Computed values

[MACE-MPA-0 (machine-learned potential)] rhombohedral zirconium titanium niobium nitride (Zr4Ti2NbN7) (R-3m, #166): E_f = -1.62 eV per atom
[PBEsol] WTiO4 (I41md), (110) surface, 7.1 Å film: work function φ = 4.78 eV
[r2SCAN] trigonal tantalum silicide (TaSi2) (P3_112, #151), Ir_Si, 1/18 substitution: lattice parameter a = 4.782 Å, c = 6.615 Å, average distance from the dopant site to its 14 nearest neighbors = 2.841 Å, relative variation of the volume per atom = 1.089 %
[r2SCAN+rVV10] monoclinic strontium aluminum arsenide (Sr3Al2As4) (C2/c, #15), Ga_Al, 1/8 substitution (remark: doubtful: it includes the strain energy of another functional's geometry): energy of substitution = 0.51 eV